Computed values

ScFe4Ga4Al4 (I4/mmm) was studied in DFT (r2SCAN), where its density of states within about 0.4 eV of the Fermi energy equals 0.474 states/eV per atom, its spin polarization near EF equals -29.52 % and its largest atomic spin magnetic moment equals 2.081 Bohr magnetons. Within HSE12s, Ti3Ir4In intermetallic (P4/mmm) is found to have a density of states within about 0.4 eV of the Fermi energy of 0.383 states/eV per atom. Within DFT (PBEsol), the zirconium tantalum aluminum carbide Zr2Ta2AlC3 (P3m1) is found to have a density of states within about 0.4 eV of the Fermi energy of 0.341 states/eV per atom. Within DFT (r2SCAN), Tl incorporated on the Al sublattice in cobalt aluminum silicide Co2AlSi2 (P-3m1) (on 1 of 6 sublattice sites) is found to have a density of states within about 0.4 eV of the Fermi energy of 0.325 states/eV per atom. The neutral Ni vacancy (next to 5 Al, 3 Hf and 6 Ni) in HfNi4Al3 intermetallic (R-3m) (supercell of 32 atoms) was studied in DFT (PBEsol), where its density of states within about 0.4 eV of the Fermi energy equals 0.514 states/eV per atom. P incorporated on the O sublattice in ruthenium copper oxide Ru4Cu3O12 (Im-3) (on 1 of 24 sublattice sites) was studied in hybrid DFT (HSE06), where its density of states within about 0.4 eV of the Fermi energy equals 0.260 states/eV per atom. The neutral Pd vacancy in lanthanum rhodium palladium silicide LaRhPdSi2 (I-4m2) (supercell of 25 atoms) was studied in DFT (PBEsol), where its density of states within about 0.4 eV of the Fermi energy equals 0.667 states/eV per atom. A neutral Mg-on-Ir antisite defect in MgYIr4 intermetallic (F-43m) (supercell of 24 atoms) was studied in DFT (r2SCAN), where its density of states within about 0.4 eV of the Fermi energy equals 0.643 states/eV per atom. ScPd7Ga2 (I4/mmm) was studied in HSEsol, where its density of states within about 0.4 eV of the Fermi energy equals 0.155 states/eV per atom. Within r2SCAN+SOC, Cl incorporated on the S sublattice in niobium sulfide Nb5S4 (I4/m) (on 1 of 12 sublattice sites) is found to have a density of states within about 0.4 eV of the Fermi energy of 0.476 states/eV per atom. HfVN2 (P4/mmm) was studied in hybrid DFT (HSE06), where its density of states within about 0.4 eV of the Fermi energy equals 0.570 states/eV per atom. Sb incorporated on the Mo sublattice in tantalum tungsten molybdenum nitride TaWMoN3 (P3) (on 1 of 6 sublattice sites) was studied in SOGGA, where its density of states within about 0.4 eV of the Fermi energy equals 0.541 states/eV per atom.